Computed values

HSE06 (relaxed in HSE06) run on low-density amorphous InGaZnO4 (5.53 g/cm³) with one O atom replaced by N, at an O site originally bonded to Zn at 1.98 Å, In at 2.15 Å, In at 2.40 Å, In at 2.40 Å (remark: a learned potential made the glass; not checked against measurements, and a related check on crystals missed; one site in one model) finished: incorporation energy of ½N2 into the O vacancy (initial charge 0, final charge -1, Fermi energy at the CBM, negative if exothermic) = 1.41 eV, incorporation energy of ½N2 into the O vacancy (initial charge +2, final charge -1, Fermi energy at the CBM, negative if exothermic) = 1.45 eV